Computed values

compound & case & functional & normal stress under 30% tensile strain [GPa] & normal stress under 33% tensile strain [GPa] \\
\hline
defect-free single crystal of face-centered cubic Cu & pulled normal to (22-1) at 0 K with the lateral lattice held and no shear, in its smallest cell, which allows no slip, tension positive & GGA-PBEsol & 23.7 & 23.1 \\